{"formula": "TiNaCs₂Cl₆", "sg": "Fm3̄m, cubic", "case": "P = 3 GPa", "xc": "PBEsol", "remark": "doubtful: the average over energy may be far from the value at the Fermi level itself, and can even change the other way", "density of states within about 0.2 eV of the Fermi level [states/eV per atom]": 0.675}
{"formula": "TiSn2S2Se4", "sg": "P3m1", "case": "at 3 GPa", "xc": "mBEEF", "median energy of the optical transitions [eV]": 3.551}